aqueous [Ce(CH4N2O)(H2O)7]³⁺, dodecahedral, doublet, ligand bound by 1 carbonyl O; ligand, in any protonation state: urea
functional: ωB97M-V/SMD//B3LYP-D4 with no outer waters
intrinsic atomic orbital charge on Ce: 1.54 e
intrinsic atomic orbital charge on the urea ligand: 0.25 e
mean intrinsic atomic orbital charge per water ligand: 0.17 e
intrinsic atomic orbital charge on the most positive H: 0.433 e
spin population on Ce: 1.01